DFT results

NaLiB2O4 (I-4), uniaxially strained by -3.6% along [110], zero transverse strain by SCAN -> hole mass (harmonic mean over directions) 3.823 m_e
Mg2ScNbO6 (P4/mmm) by DFT-r2SCAN -> formation energy -2.7 eV per atom
Pt2PbSi (Pmc21) by DFT-PBEsol -> density 13.39 g/cm³, mean distance to the nearest neighbour 2.482 Å, lattice constant a 3.812 Å, lattice constant b 7.788 Å, lattice constant c 5.223 Å, mean distance from the Pb site to its 8 nearest neighbours 3.028 Å
CdHgS2 (R3m) by PET-OMat-S (machine-learned potential) -> shear modulus (Hill average) 17.23 GPa, Young's modulus (Hill average) 46.47 GPa, elastic constant C11 80.19 GPa, elastic constant C12 39.50 GPa, elastic constant C13 33.83 GPa, elastic constant C33 85.04 GPa
Sn3PbS2Se2, 2D form, in-plane ε_xx = ε_yy = +4.5% by DFT-HSE06 -> computed band gap 2.0 eV
CdInAlO4 (R3m), uniaxially strained by -2% along [11-20] by DFT-PBEsol -> lattice constant a 3.325 Å, lattice constant c 27.14 Å, density 6.192 g/cm³, mean distance to the nearest neighbour 1.994 Å, shortest distance from Al to its first shell of neighbours 1.847 Å, longest distance from Al to its first shell of neighbours 1.920 Å
Li2VF6 (P-3m1) by DFT-r2SCAN -> computed band gap 0.0 eV
Ga3PAs2 (P3m1), +1.5% biaxial strain in the (0001) plane, other dimensions held by DFT-PBE -> energy relative to the unstrained cell 5.144 meV/atom, mean in-plane stress, positive in tension 2.332 GPa
CsCl-type LaHg by DFT-PBEsol (remark: without LO-TO splitting) -> highest zone-center phonon 79 cm⁻¹
WO2 (P42/mnm), on the lattice of SnO2 by DFT-HSE06 -> computed band gap 0.0 eV
SrSc2HfO6 (Imm2), pressure: 16 GPa by DFT-PBEsol -> hole mass (harmonic mean over directions) 1.088 m_e
TiW2HfSi4 (Pmm2), ε_biax = +2.4% in the (001) plane by r2SCAN+rVV10 -> density of states within about 0.2 eV of the Fermi level 0.386 states/eV per atom